Zr3SiO8(110) surface (I-42m) / r2SCAN meta-GGA / surface formation energy: 1.5 J/m2
monoclinic ZrTe3(001) grown on rhombohedral Bi2Te3(0001), lattice match 2 / r2SCAN+rVV10 / closest atomic contact across the interface: 3.88 angstrom / interface dipole potential: -0.0797 eV
InxGa1−xSb (x = 0.5)/InSb interface, coherently strained to (001)-oriented In0.8125Al0.1875Sb / HSE06 with spin–orbit coupling (remark: a layer has next to no gap) / conduction-band edge of InSb above that of In0.5Ga0.5Sb: 0.0664 eV / valence-band edge of In0.5Ga0.5Sb above that of InSb: 0.0478 eV / computed band gap Eg of In0.5Ga0.5Sb: -0.0167 eV / computed band gap Eg of InSb: 0.0975 eV
orthorhombic LaInO3(100) grown on monoclinic Pb2O3(10-1) / r2SCAN+rVV10 / work of separation (WoS): 1.91 J/m2 / closest atomic contact across the interface: 2.14 angstrom / interface dipole potential: -0.235 eV
Fd-3m LaMg2(111) on Pnma TiSi(001) / r2SCAN+rVV10 / work of separation (WoS): 2.36 J/m2 / closest atomic contact across the interface: 2.69 angstrom / contact potential: -0.830 eV
monoclinic Cu2GeS3(010)/cubic SrZrO3(110) interface / r2SCAN+rVV10 with HSE06 band edges / valence-band edge of Cu2GeS3 above that of SrZrO3: 2.55 eV / conduction-band edge of Cu2GeS3 above that of SrZrO3: -1.06 eV
SrHfO3/SrZrxSn1−xO3 (x = 0.75) interface, coherently strained to (001)-oriented KTa0.75Sb0.25O3 / a dielectric-dependent hybrid with spin–orbit coupling (remark: this method failed a lab check: barrier for electrons) / conduction-band edge of SrZr0.75Sn0.25O3 above that of SrHfO3: 0.0134 eV
Fm-3m Ag(111) on Cmcm La3TaO7(110) / r2SCAN+rVV10 / closest atomic contact across the interface: 2.29 angstrom / interface dipole potential: 1.15 eV
cubic ThRh3(110) grown on tetragonal Pt2Si(112), lattice match 3 / r2SCAN+rVV10 / work of separation (WoS): 3.69 J/m2 / closest atomic contact across the interface: 2.31 angstrom / contact potential: -1.06 eV
MgS1−xSex (x = 0.9375)/ZnxCd1−xS (x = 0.125) interface, coherently strained to (001)-oriented InP / HSE06 with spin–orbit coupling / conduction-band edge of Zn0.125Cd0.875S above that of MgS0.0625Se0.9375: -1.13 eV / valence-band edge of MgS0.0625Se0.9375 above that of Zn0.125Cd0.875S: -0.293 eV / computed band gap Eg of MgS0.0625Se0.9375: 3.54 eV / computed band gap Eg of Zn0.125Cd0.875S: 2.12 eV
zircon-type ZrSiO4(100)/Pb(111) interface / r2SCAN+rVV10 / separation between the metal and substrate slabs: 2.48 angstrom
tetragonal SnO2(100)/rhombohedral Ba3V2O8(01-12) interface / r2SCAN+rVV10 with HSE06 band edges / valence-band edge of SnO2 above that of Ba3V2O8: -0.810 eV / conduction-band edge of SnO2 above that of Ba3V2O8: -3.30 eV
Sc3TiN4 (Cmmm) / r2SCAN meta-GGA / bulk modulus: 234 GPa
cubic Au(111) grown on orthorhombic YAlO3(100) / r2SCAN+rVV10 (remark: this method failed a lab check: work of separation) / work of separation (WoS): 0.989 J/m2
tetragonal SnO2(100)/orthorhombic YScO3(001) interface / r2SCAN+rVV10 with HSE06 band edges / valence-band edge of SnO2 above that of YScO3: 0.140 eV / conduction-band edge of SnO2 above that of YScO3: -3.31 eV
film of hexagonal Ti(10-11) on cubic Ge(100) / r2SCAN+rVV10 with HSE06 band edges (remark: this method failed a lab check: a barrier's change between two metals on one substrate) / n-type Schottky barrier height: 0.461 eV / p-type Schottky barrier height: 0.210 eV; vs observed: Ti on Ge: Schottky barrier for electrons = 0.56 eV (n-type)